Simulation summary

TASK gives RhLaH6 (R-3m, No. 166) a theoretical E_g (direct) of 3.196 eV.
HSE06 predicts that TiMgK2Te4 (I-42m, No. 121) has a theoretical E_g (direct) of 2.024 eV.
HSE06 gives CuKCl2 (I-42d, No. 122) (under biaxial strain of +1.5% in the (001) plane, other dimensions fixed) a theoretical E_g (direct) of 2.944 eV.
PBE0 gives Ge5SSe2Te2 (R3m, No. 160) a theoretical E_g (direct) of 1.008 eV.
PBEsol gives Ga3In2Sc2N7 (R3m, No. 160) (in the unit cell of Sc2In2Al3N7) a theoretical E_g (direct) of 1.034 eV.
HSE12s gives KLiBe2As2 (P-3m1) (on the lattice of KLiBe2P2) a theoretical E_g (direct) of 2.147 eV.
HSE12s gives HfSSe (P3m1, No. 156) (ε_biax = -1% in the (0001) plane) a theoretical E_g (direct) of 1.816 eV.
LMBJ predicts that Hf2CaSrO6 (Pmc2_1, No. 26) has a theoretical E_g (direct) of 6.130 eV.